Simulation summary

According to r²SCAN, an O atom (bonded to 1 In, 1 Ga and 1 Zn; 3.64 Å from the defect) at interstitial H (charge +1; as a hydroxyl; nearest metals Ga at 2.4 Å, Ga at 2.4 Å, Zn at 2.4 Å, Ga at 2.8 Å and Zn at 3.1 Å) in amorphous oxide with a metal composition of In:Ga:Zn = 1:4:1 (remark: not checked against measurements; a learned potential made the glass; without the cell's charged background, about 0.2 eV higher per unit of positive charge; with the core hole its sign may differ) has an initial-state O 1s binding-energy shift (relative to its element's mean in the defect-free film) of 0.17 eV and an initial-state O 1s binding-energy shift (relative to the same atom without the defect) of 0.19 eV.

At the r²SCAN level, an O atom (bonded to 4 Zn; 2.67 Å from the defect) at an O vacancy (charge +2; the missing O was bonded to 4 Zn; nearest metals Zn at 2.1 Å, Zn at 2.4 Å, Zn at 2.5 Å, Zn at 2.5 Å and Zn at 3.0 Å) in a-GaZnO (Ga:Zn = 1:5) (remark: not checked against measurements; a learned potential made the glass; without the cell's charged background, about 0.2 eV higher per unit of positive charge; with the core hole its sign may differ) shows an initial-state O 1s binding-energy shift (relative to its element's mean in the defect-free film) of 0.84 eV and an initial-state O 1s binding-energy shift (relative to the same atom without the defect) of 0.73 eV.

At the r²SCAN level, an O atom (bonded to 1 In and 3 Zn; 3.66 Å from the defect) at interstitial H (charge -1; as H on metal; nearest metals Zn at 1.6 Å, In at 2.2 Å, Zn at 2.4 Å, Zn at 3.1 Å and In at 3.3 Å) in amorphous In-Zn oxide (In:Zn = 1:2) (remark: not checked against measurements; a learned potential made the glass; usually not the lowest form at this charge; without the cell's charged background, about 0.2 eV higher per unit of positive charge; with the core hole its sign may differ) shows an initial-state O 1s binding-energy shift (relative to its element's mean in the defect-free film) of -0.12 eV and an initial-state O 1s binding-energy shift (relative to the same atom without the defect) of -0.13 eV.

According to r²SCAN, an O atom (bonded to 2 Ga and 2 Zn; 3.38 Å from the defect) at an O vacancy with one H 2.5 Å away (charge -1; as H on metal; the missing O was bonded to 1 Ga and 2 Zn; the metals nearest to the vacant site are Ga at 1.6 Å, Zn at 1.7 Å, Zn at 2.2 Å, Ga at 2.9 Å and Ga at 3.3 Å) in a-GaZnO (Ga:Zn = 1:1) (remark: not checked against measurements; a learned potential made the glass; metals trap two of the electrons; without the cell's charged background, about 0.2 eV higher per unit of positive charge; with the core hole its sign may differ) has an initial-state O 1s binding-energy shift (relative to its element's mean in the defect-free film) of 0.39 eV and an initial-state O 1s binding-energy shift (relative to the same atom without the defect) of -0.17 eV.

At the r²SCAN level, an O atom (neighbours Ga at 1.86 Å (which has 4 O), Ga at 1.87 Å (4 O), Ga at 1.90 Å (5 O)) in a-GaZnO (Ga:Zn = 2:1) (quenched, defect-free, sample ID 6) (remark: not checked against measurements; a learned potential made the glass) shows an initial-state O 1s binding-energy shift (relative to its element's mean in the defect-free film) of 0.62 eV.

At the r²SCAN level, an O atom (bonded to 3 In and 1 Zn; 3.99 Å from the defect) at an O vacancy (charge +2; the missing O was bonded to 2 In and 1 Zn; nearest metals Zn at 2.2 Å, In at 2.6 Å, In at 2.6 Å, Zn at 2.9 Å and In at 3.1 Å) in amorphous In-Ga-Zn oxide (In:Ga:Zn = 3:1:2) (remark: not checked against measurements; a learned potential made the glass; without the cell's charged background, about 0.2 eV higher per unit of positive charge; with the core hole its sign may differ) shows an initial-state O 1s binding-energy shift (relative to its element's mean in the defect-free film) of 0.02 eV and an initial-state O 1s binding-energy shift (relative to the same atom without the defect) of 0.22 eV.

At the r²SCAN level, an O atom (bonded to 3 Ga; 3.02 Å from the defect) at an O vacancy with two H 3.5 and 4.1 Å away (charge 0; as two H on metals; the missing O was bonded to 1 In and 2 Ga; the metals nearest to the vacant site are Ga at 2.0 Å, In at 2.0 Å, Ga at 2.3 Å, In at 3.0 Å and In at 3.5 Å) in a-InGaO (In:Ga = 1:2) (remark: not checked against measurements; a learned potential made the glass; with the core hole its sign may differ) shows an initial-state O 1s binding-energy shift (relative to its element's mean in the defect-free film) of 0.20 eV and an initial-state O 1s binding-energy shift (relative to the same atom without the defect) of -0.04 eV.

At the r²SCAN level, an O atom (bonded to 2 In, 1 Ga and 1 Zn; 3.69 Å from the defect) at interstitial H (charge +1; as a hydroxyl; nearest metals Zn at 2.5 Å, Zn at 2.6 Å, In at 2.8 Å, In at 2.8 Å and In at 3.2 Å) in amorphous oxide with a metal composition of In:Ga:Zn = 2:1:2 (remark: not checked against measurements; a learned potential made the glass; includes a lasting rearrangement of the glass; without the cell's charged background, about 0.2 eV higher per unit of positive charge; with the core hole its sign may differ) shows an initial-state O 1s binding-energy shift (relative to its element's mean in the defect-free film) of -0.13 eV and an initial-state O 1s binding-energy shift (relative to the same atom without the defect) of 0.51 eV.